Calculated properties

optB88-vdW predicts that the ordered Mg₀.₅Zn₀.₅O (010) surface [Cm, monoclinic] (8.3 Å thick layer) has a CBM depth below vacuum of 3.52 eV.

r2SCAN gives ScInTa₂O₈ [Cm, monoclinic] a formation energy of -2.93 eV atom⁻¹.

PBEsol predicts that the rock-salt indium(III) nitride (001) surface (18.6 Å thick layer) has a γ_surf of 0.93 J/m².

SevenNet-l3i5+D3(BJ) (machine-learned potential) gives the neutral S vacancy (site 3 of 3) in ordered WSe₁.₂₅S₀.₇₅ [Cm, monoclinic] (24-atom supercell, referenced to the pure elements) a defect formation energy of 3.24 eV.